Calculated properties

r2SCAN predicts that an O atom (bonded to 1 In, 2 Ga and 1 Zn; 2.71 Å from the defect) at an O vacancy (charge 0; the missing O was bonded to 3 In and 1 Zn; nearest metals In at 1.4 Å, In at 2.0 Å, In at 2.7 Å, Zn at 2.7 Å and Ga at 3.1 Å) in amorphous InGaZnO4 (cooled at 3 K/ps) (remark: such values missed their lab check; a learned potential made the glass; it may ionize in a larger cell) has a nuclear quadrupole coupling constant C_Q of ¹⁷O of 2.97 MHz and an EFG asymmetry parameter η of 0.37.